DFT results

| crystal | case | theory | remark | result |
|---|---|---|---|---|
| hafnon (HfSiO₄) | H in an interstitial position next to a missing Hf atom (Hᵢ–v_Hf), defect charge -1, C1 point symmetry | DFT (r2SCAN) | further local modes may be missing | length of the defect's H-O bond 0.978 Å; d(H···O) from the defect H to the closest acceptor it faces 2.103 Å; oxygen–oxygen bond distance in the defect centre 1.487 Å; total spin magnetic moment 0 μ_B |
| B1 MgO | N substituting for O (N_O), charge 0, spin 1/2, about D3d symmetry, nucleus: O with 6 Mg at 2.10 to 2.12 Å, 2.96 Å from the atom with the most spin, mean of 6 alike | hybrid DFT (HSE06) | - | ¹⁷O HFC principal value A_ii (lowest in magnitude) -1.83 MHz; ¹⁷O principal hyperfine coupling constant (middle by magnitude) -1.84 MHz; principal component of A(¹⁷O) with the largest absolute value -15.3 MHz; core-polarization contribution to the ¹⁷O isotropic hyperfine coupling constant 3.49 MHz |
| clean monoclinic HfO₂(1̄11) slab | surface Hf atom (bonded to 6 O, and to N of the adsorbate; 0.8 Å below the adsorbate-free surface's top heavy atom) beside intact adsorbed SiMe3(NMe2), adsorbate coverage of 0.76 per nm² | r2SCAN ΔSCF on r2SCAN+rVV10 geometries | its lab check passed, but had no case like this; its calibration, in a metal, may not carry over; less sure for a transition metal in a compound | Hf 4f7/2 XPS peak position on a binding-energy scale zeroed at the adsorbate-free surface's vacuum level and calibrated with one measured line 21.45 eV |
| a-MoO₃ surface (4.1 OH nm⁻²) representing the native oxide of molybdenum | reaction O-H* + Hf(NMe2)4 → O-Hf(NMe2)3* + HNMe2 (Hf(NMe2)4 = tetrakis(dimethylamido)hafnium) at a full inhibitor layer of (dimethylamino)trimethylsilane (bound by SiMe3(NMe2) + H* → SiC3H9* + C2H7N; 2.7 per nm²), less one molecule per cell,, in-plane cell area 1.46 nm², pressure of the gas 10 Pa | transition-state theory on optB88-vdW//r2SCAN+rVV10 | not checked against measurements; from a constrained structure, not a true saddle; its electronic state is in doubt; one patch of a glass that a learned potential made; the true top may be higher; with estimated vibrations | base-10 logarithm of the per-site net rate in s⁻¹ at 150 °C, assuming no competing reactions 3.5; base-10 logarithm of the per-site net rate in s⁻¹ at 250 °C, assuming no competing reactions 4.0; base-10 logarithm of the per-site net rate in s⁻¹ at 350 °C, assuming no competing reactions 3.4 |
| gas-phase reaction [Ga(OtBu)]2 → 2 Ga(OtBu) | - | a collision-limit estimate on ωB97M-V//PBE0-D3(BJ) | not checked against measurements | upper bound on log10(k∞/s⁻¹) at 200 °C 7.3; upper bound on log10(k∞/s⁻¹) at 300 °C 9.5; upper bound on log10(k∞/s⁻¹) at 400 °C 11.0 |
| Ru + Ag system (two neutral atoms in free space) | lowest-energy electronic state found | scalar-relativistic r2SCAN | - | HOMO energy at 2.4 Å -4.24 eV |
| a-TiO₂ slab with 4.1 surface OH per nm² | reaction O-H* + Hf(MeCp)2Me2 → O-Hf(MeCp)2Me* + CH4 (Hf(MeCp)2Me2 = dimethylbis(methylcyclopentadienyl)hafnium), in-plane cell area 1.46 nm², pressure of the gas 10 Pa | transition-state theory on r2SCAN+rVV10 | not checked against measurements; one patch of a glass that a learned potential made | E_a,des of the gaseous product at 250 °C (Arrhenius) 0.18 eV; log10 of the prefactor of desorption of the gaseous product in s⁻¹ at 250 °C 12.9; log10 of the desorption rate constant of the gaseous product in s⁻¹ at 250 °C 11.2 |
| SiClF₃(a) → SiF₃(a) + Cl(a) on the Si-terminated (101̄2) face of TaSi₂ | - | optB88-vdW//rev-vdW-DF2 | the same calculation in rev-vdW-DF2 missed its lab check | activation energy from the adsorbed reactant 0.54 eV; apparent activation energy relative to the gas-phase reactant 0.17 eV |
| amorphous GaZnO_x (Ga/Zn = 2/1) | Ga atom (neighbours O at 1.85, 1.85, 1.86 and 1.87 Å; nearest metal Zn at 2.82 Å; 7.81 Å from the defect) at an O vacancy holding one H (charge 0; as H on metal; the missing O was bonded to 2 Ga and 1 Zn; nearest metals Ga at 1.9 Å, Ga at 2.0 Å, Zn at 2.1 Å, Ga at 2.6 Å and Zn at 3.1 Å) | DFT (r2SCAN) | a learned potential made the glass; this form is never the stable one in HSE06 | s-orbital spin population in the atom's PAW sphere 0.005 electrons; l = 1 projected spin population in the atom's PAW augmentation sphere 0.004 electrons; d-orbital spin population in the atom's PAW sphere 0.001 electrons |
| underdense amorphous InGaZnO₄ of density 4.75 g/cm³ | O atom (bonded to 2 Ga and 1 Zn; 3.76 Å from the defect) at interstitial H (charge -1; as a hydroxyl; nearest metals Zn at 2.5 Å, In at 2.7 Å, In at 2.7 Å, Ga at 2.9 Å and Ga at 3.6 Å) | LAK on r2SCAN geometries | such values missed their lab check; a learned potential made the glass; it may ionize in a larger cell; metals trap two of the electrons, and in HSE06 such forms are almost never as stable as charge +1 | electric quadrupole coupling constant C_Q of the O-17 nucleus -4.41 MHz |
| gas-phase reaction ZrEt4 + H2O → ZrEt3(OH) + C2H6 | - | ωB97M-V//PBE0-D3(BJ) | not checked against measurements | heat of reaction at 298 K (ΔH, negative if exothermic) -199.6 kJ/mol; ΔG_r at 298 K and 1 bar -198 kJ/mol; ΔG_r at 500 K and 1 bar -199 kJ/mol; ΔG_r at 700 K and 1 bar -201 kJ/mol |
| a-WO₃ surface (4.1 OH nm⁻²) representing the native oxide of tungsten | reaction O-H* + Ru(dmbd)(CO)3 → O-Ru(CO)3(dmbd·H)* (Ru(dmbd)(CO)3 = tricarbonyl(2,3-dimethylbutadiene)ruthenium), A = 1.46 nm² per cell | HSE06-D3(BJ)//r2SCAN+rVV10 | r2SCAN+rVV10 missed its lab check on barriers; a lower path may exist; one patch of a glass that a learned potential made | E_TS − E_IS, with the adsorbed state as initial state (IS) 0.54 eV; apparent activation energy relative to the separated reactants -0.16 eV |
| ZB GaAs | Zr substituting for Ga (Zr_Ga) | DD-RSH-CAM | this method missed its lab check | most positive stable charge 1 e; lowest stable net charge 0.00 e |
| a-In–Ga–Zn–O with cation ratio In:Ga:Zn = 2:1:1 | Ga atom (bonded to 4 O; 3.21 Å from the defect) at interstitial H (charge +1; as a hydroxyl; nearest metals In at 2.6 Å, In at 2.7 Å, In at 2.7 Å, Zn at 2.8 Å and Ga at 3.2 Å) | DFT (r2SCAN) | not checked against measurements; a learned potential made the glass; without the cell's charged background, about 0.2 eV higher per unit of positive charge; with the core hole its sign may differ | Ga 1s binding energy shift in the initial-state approximation, relative to the Ga mean in the pristine film 0.01 eV; initial-state Ga 1s core-level binding energy shift relative to the same atom in the defect-free structure 0.15 eV |
| one nickel atom on a free-standing, defect-free graphene sheet | - | HSE06+rVV10 on r2SCAN+rVV10 geometries | not checked against measurements | E_b for penetration through the sheet, from the landing site 9.19 eV |
| amorphous In-Zn oxide (In:Zn = 1:1) | O atom (bonded to 1 In and 3 Zn; 2.42 Å from the defect) at interstitial H (charge +1; as a hydroxyl; nearest metals Zn at 2.3 Å, Zn at 2.5 Å, In at 2.6 Å, Zn at 2.9 Å and In at 2.9 Å) | DFT (r2SCAN) | such values missed their lab check; a learned potential made the glass | electric quadrupole coupling constant C_Q of the O-17 nucleus 1.21 MHz; η (EFG) 0.07 |
| vacancy-compensated Yb-doped Pca2₁ HfO₂, Yb on 12.5% of cation sites and vacancies on 3.12% of O sites | fully relaxed, single Hf₂₈Yb₄O₆₂ SQS | hybrid DFT (HSE06) | not checked against measurements | lattice constant a 5.250 Å; b-axis length 5.066 Å; cell parameter c 5.115 Å |
| the reaction SiCl4* → SiCl3* + Cl* on Mo(321) | - | r2SCAN+rVV10//rev-vdW-DF2 | not checked against measurements | ΔE_r (each adsorbed species calculated separately) -2.26 eV |
| cleavage of the Si–O bond in Si(CH₃)₂(OH)-OH, a molecular model of low-k organosilicate glass, by aqueous HF | 3 additional explicit H₂O, etchant at 1 mol L⁻¹, associative reaction path | r2SCAN-D4/SMD//B3LYP-D4 | this method missed its lab check | Gibbs free energy barrier at 25 °C (largest rise from the reactants or any preceding minimum) 77.3 kJ/mol; log10 k (Eyring, per bond, k in s⁻¹, 25 °C, 1 M etchant) -0.7 |
| initially bare Cu(111), after adsorbing 6.1 S per nm² | reaction 1/2 S2(g) → S(surface), 0.66 nm² cell | r2SCAN+rVV10 | this method missed its lab check | average ΔE of reaction over the coverage range from zero to the present coverage -2.20 eV; incremental reaction energy, averaged from 4.6 per nm² up to this coverage -1.96 eV |
| the first transition state in the aqueous cleavage of the Si-H bond of Si(SiH3)(NH2)(OH)-H (a cluster model of silicon with nitrogen) by water | 3 further explicit waters, in pure water, associative path; at this point: Si-O forms and 2 H transfers | B3LYP-D4/C-PCM | - | Si–H(leaving group) distance 1.480 Å; magnitude of the imaginary wavenumber 485 cm⁻¹; Si···O distance for the bond being formed 2.177 Å; angle between the forming bond and the leaving-group bond 85 degrees |
| m-ZrO₂ | H in an interstitial position next to F substituting for O (Hᵢ–F_O), charge +1, spin 1/2, on the O site with 3 Zr at a mean 2.09 Å, about C1 symmetry, nucleus: Zr with 7 O at 2.07 to 2.31 Å, 3.31 Å from the atom with the most spin | hybrid DFT (HSE06) | this charge is never the stable one | local spin population from Voronoi analysis 0.053 electrons; s-orbital spin population in the atom's PAW sphere 0.003 electrons; d-orbital spin population in the atom's PAW sphere 0.035 electrons |
| amorphous In-Ga-Zn oxide (In:Ga:Zn = 4:2:3) | H atom (of a hydroxyl; nearest O at 1.026 and 1.51 Å; its O has Zn at 2.00 Å (which has 4 O), In at 2.13 Å (6 O), In at 2.22 Å (6 O)) at interstitial H (charge +1; as a hydroxyl; nearest metals Zn at 2.2 Å, Zn at 2.6 Å, In at 2.6 Å, In at 2.7 Å and In at 2.8 Å) | HSE06 on r2SCAN geometries | such values missed their lab check, which had only other elements; a learned potential made the glass | ²H quadrupole coupling constant C_Q 0.135 MHz; η (EFG) 0.10 |
| a-In–Ga–Zn–O with cation ratio In:Ga:Zn = 1:3:6 | O atom (neighbours Ga at 1.84 Å (which has 3 O), Ga at 1.87 Å (4 O), Zn at 1.97 Å (5 O); 2.88 Å from the defect) at an O vacancy holding two H (charge 0; as two H on metals; the missing O was bonded to 1 In, 1 Ga and 1 Zn; nearest metals Ga at 2.2 Å, Zn at 2.2 Å, In at 2.3 Å, Zn at 3.3 Å and Zn at 3.5 Å) | DFT (r2SCAN) | such values missed their lab check; a learned potential made the glass | electric quadrupole coupling constant C_Q of the O-17 nucleus 4.43 MHz; η (EFG) 0.57 |
| gaseous W(C13H28N3)(NtBu)2Cl (C13H28N3 has SMILES CC(C)N=C([N-]C(C)C)N(C(C)C)C(C)C) | from the crystal with space group P-1, 2 formula units per primitive cell | rev-vdW-DF2 | - | dipole moment 5.01 D; average W–Cl bond length 2.367 Å; average W–N bond length 1.971 Å |
| amorphous Si₃N₄ film surface with NH₂ and NH site densities of 4.3 and 4.3 nm⁻², respectively | RuO4 adsorbed on a full inhibitor layer of acetylacetone (enol) (bound by Hacac + NH2* → C5H7O2* + NH3; 3.4 per nm²), A = 1.16 nm² per cell | rev-vdW-DF2//r2SCAN+rVV10 | not checked against measurements; one patch of a glass that a learned potential made; the slab has a lower form | molecular ΔE_ads (negative for binding) -0.40 eV |
| nitrogen substituting for oxygen in amorphous indium gallium zinc oxide (In:Ga:Zn = 1:4:1) | O site, d(O–Ga) = 1.85, 1.90, 2.13 Å and d(O–Zn) = 2.20 Å in the defect-free cell | DFT (r2SCAN) | a learned potential made the glass; not checked against measurements, and a related check on crystals missed; a single hole may be bound too weakly; one site in one model; includes a lasting rearrangement of the glass | (0/+) defect level below the bottom of the conduction band 0.58 eV; (0/+) defect level above the top of the valence band 1.11 eV |
| bare Pt(111) slab | reaction HfCp2Me2 → Hf(C5H5)Me2* + C5H5* (HfCp2Me2 = bis(cyclopentadienyl)dimethylhafnium), in-plane cell area 1.07 nm², pressure of the gas 10 Pa | transition-state theory on optB88-vdW//r2SCAN+rVV10 | r2SCAN+rVV10 missed its lab check on sticking probabilities; a higher saddle may lie on the way; a lower, reacted state exists; its electronic state is in doubt; the product can fall back, so it assumes a further step that takes 1 s | base-10 logarithm of the per-site net rate in s⁻¹ at 150 °C, assuming no competing reactions 4.1; base-10 logarithm of the per-site net rate in s⁻¹ at 250 °C, assuming no competing reactions 3.9; base-10 logarithm of the per-site net rate in s⁻¹ at 350 °C, assuming no competing reactions 1.4; base-10 logarithm of the per-site net rate in s⁻¹ at 450 °C, assuming no competing reactions -0.8 |
| gas-phase reaction BH2(OtBu) → BH2 + OtBu | - | r2SCAN-D4//PBE0-D3(BJ) | not checked against measurements | BDE_298 557.7 kJ/mol |
| bare TiN(100) slab | reaction MoF6 → MoF5* + F* at a full inhibitor layer of 3-hexyne (bound by hexyne → C6H9* + ½ H2; 2.8 per nm²), A = 1.78 nm² per cell | optB88-vdW//r2SCAN+rVV10 | not checked against measurements; its electronic state is in doubt | reaction energy to the adsorbed products, relative to the separated reactants -3.24 eV |
| the reaction CH3C(C)CH* → CH3CC* + CH* on Al-terminated RuAl(100) | - | rev-vdW-DF2 | not checked against measurements | ΔE_r (each adsorbed species calculated separately) 0.97 eV |
| coherently strained AlAs on GaAs(001) | As atom (bonded to 4 Al at 2.46 Å; 2.1 Å into the AlAs from the interface) in a stack | HSE06 ΔSCF | atoms' shifts narrowly missed their lab check; one small model of the interface; includes this model's interface dipole | As 3d core-level shift with respect to the mean binding energy in the GaAs interior -0.12 eV |